At the HISS level, O vacancy with added F near the amorphous HfO2/amorphous SiO2 interface (in the amorphous HfO2, 5.5 Å away from interface 1) (remark: one site in one model; a lower structure may be missing; not checked against measurements) shows a DFT reaction energy of passivation against F2 molecules, E_F at mid-gap in amorphous HfO2 (negative values exothermic) of -5.28 eV and a ΔE_pass for HF → passivated defect + 1/2 H2, E_F at midgap of a-HfO2 (negative = exothermic) of -2.24 eV.